Simulation summary

tetragonal (P42/nmc) Hf0.5Zr0.5O2 with In on 12.5% of the cation sites and Ta on 12.5% of the cation sites (stress-free, one quasi-random Hf12Zr12In4Ta4O64 cell) was studied in r2SCAN+rVV10 (remark: the tetragonal cell is distorted, and is tetragonal only on average), where its average Z*_Born(In) equals 3.62 e, its average Z*_Born(Hf) equals 5.31 e, its average Z*_Born(Zr) equals 5.37 e, its average Z*_Born(Ta) equals 6.16 e and its average Z*_Born(O) equals -2.61 e.
ZrO2:(In,Nb) in the polar Pca2₁ phase, on 6.25% and 6.25% of cation sites respectively (zero pressure, one Zr28In2Nb2O64 SQS) was studied in r2SCAN+rVV10, where its average Z*_Born(In) equals 3.71 e, its average Z*_Born(Zr) equals 5.39 e, its average Z*_Born(Nb) equals 6.25 e and its average Z*_Born(O) equals -2.67 e.